DFT results

crystal, case, theory, shortest adsorbate-to-substrate C–Mo bond distance [Å], shortest adsorbate-to-substrate H–Mo bond distance [Å], largest C-H bond length inside the adsorbate [Å], C–C bond distance in the adsorbate [Å]
C2H5 adsorbed on Mo(110) with a precoverage of 10.7 CO nm⁻², A = 1.12 nm², rev-vdW-DF2, 2.34, 2.00, 1.16, 1.52